Simulation summary

The (11-20) surface of Pb2CdTe3 (P-3m1) (11.1 Å film) was studied in r2SCAN+rVV10, where its valence band maximum below the vacuum level equals 5.0 eV.

The (010) surface of Ga2PAs (P21/m) (13.7 Å film) was studied in HSE12, where its valence band maximum below the vacuum level equals 5.4 eV.

A sheet of PbSnS2 (P21/c) (1 layer) was studied in rVV10, where its valence band maximum below the vacuum level equals 4.6 eV.

a (10-10)-oriented Cs2Sb2Al2O7 surface (#164) (9.9 Å thick) was studied in rSCAN, where its valence band maximum below the vacuum level equals 3.8 eV.

Within HSE06, a (11-20)-oriented Cd4HgS4Se surface (#160) (6.2 Å thick) is found to have a valence band maximum below the vacuum level of 6.3 eV.

Within r2SCAN+D3(BJ)-ATM, a (100)-oriented KAgSe surface (#129) (8.9 Å thick) is found to have a valence band maximum below the vacuum level of 3.5 eV.

A (101)-oriented surface of rubidium calcium chloride (RbCaCl3) (#127) (6.5 Å thick) was studied in r2SCAN, where its valence band maximum below the vacuum level equals 6.2 eV.

a (11-20)-oriented CaSn2Te3 surface (#164) (8.9 Å thick) was studied in HISS, where its valence band maximum below the vacuum level equals 4.9 eV.

a (110)-oriented Ba2CaTeO6 surface (#225) (5.9 Å thick) was studied in MS0, where its valence band maximum below the vacuum level equals 5.1 eV.

Within PBEsol, the (111) surface of K2Po (Fm-3m) (9.6 Å film) is found to have a valence band maximum below the vacuum level of 3.6 eV.

a (001)-oriented wolframite-type indium vanadate surface (7.4 Å thick) was studied in N12, where its valence band maximum below the vacuum level equals 6.4 eV.

Within N12-SX, the (010) surface of Ga2AlP2Sb (Cm) (6.0 Å film) is found to have a valence band maximum below the vacuum level of 5.5 eV.

Within PBEsol+D3(BJ), the (110) surface of CdHg2Se2Te (Cmc21) (19.8 Å film) is found to have a valence band maximum below the vacuum level of 5.2 eV.

Within HLE16, a (100)-oriented film of Rb2NiH4 (around 9 Å in thickness, indices relative to the ordered structure's axes, outermost H exchanged for F) is found to have a valence band maximum below the vacuum level of 5.4 eV.

a (100)-oriented ordered Rb0.8K0.2F surface (#87) (8.8 Å thick) was studied in HSE06, where its valence band maximum below the vacuum level equals 6.9 eV.

a (100)-oriented MgLaNO surface (#29) (11.4 Å thick) was studied in r2SCAN+D3(BJ)-ATM, where its valence band maximum below the vacuum level equals 3.6 eV.

Within HSE06, an Al_In center (site 1 of 2) in a sheet of indium(III) telluride (In2Te3) (1 out of 14) is found to have a valence band maximum below the vacuum level of 5.1 eV.

a (010)-oriented ordered Rb0.5K0.5C surface (#62) (5.7 Å thick) was studied in HSE06, where its valence band maximum below the vacuum level equals 4.0 eV.

Within HSEsol, a (11-20)-oriented Sr2FeAuO6 surface (#148) (5.6 Å thick) (remark: not the ground state; doubtful: this k-mesh is coarse for a metal) is found to have a valence band maximum below the vacuum level of 6.2 eV.

Within HSE06, a (0001)-oriented Fr2RbSb surface (#194) (12.0 Å thick) is found to have a valence band maximum below the vacuum level of 2.0 eV.

a (11-20)-oriented CdGa2HfO6 surface (#164) (6.8 Å thick) was studied in HSE06, where its valence band maximum below the vacuum level equals 6.6 eV.

a (110)-oriented B3 lithium chloride surface (7.7 Å thick) was studied in LAK, where its valence band maximum below the vacuum level equals 8.0 eV.

Within r2SCAN, the (11-20) surface of SrSn2As2 (R-3m) (4.2 Å film) is found to have a valence band maximum below the vacuum level of 3.8 eV.

Within HSE06, the (010) surface of Pb4SnSe4Te (Cm) (4.3 Å film) is found to have a valence band maximum below the vacuum level of 5.0 eV.

Within PBEsol, a (11-20)-oriented Cs2K2HgSb2 surface (#166) (12.2 Å thick) is found to have a valence band maximum below the vacuum level of 2.8 eV.

A (001) film of GeTe2 (about 12 Å thick) was studied in HSE06 (remark: doubtful: this k-mesh is coarse for a metal), where its valence band maximum below the vacuum level equals 5.5 eV.

The (010) surface of Na5InO4 (Pmmn) (15.2 Å film) was studied in r2SCAN+D4, where its valence band maximum below the vacuum level equals 3.7 eV.

Within rev-vdW-DF2, a nanosheet of CdGeBr4 (#12) (1-layer slab) is found to have a valence band maximum below the vacuum level of 6.7 eV.

a (100)-oriented GaAlAsSb surface (#25) (18.8 Å thick) was studied in HISS, where its valence band maximum below the vacuum level equals 5.3 eV.

A (11-20)-oriented surface of barium zirconate (BaZrO3) (#167) (11.8 Å thick) was studied in r2SCAN, where its valence band maximum below the vacuum level equals 6.2 eV.

a (010)-oriented Mn2SbVO6 surface (#14) (5.4 Å thick) was studied in HSE06 (remark: not the ground state), where its valence band maximum below the vacuum level equals 7.0 eV.

a (100)-oriented β-YF3-type gadolinium fluoride surface (9.8 Å thick) was studied in r2SCAN, where its valence band maximum below the vacuum level equals 7.7 eV.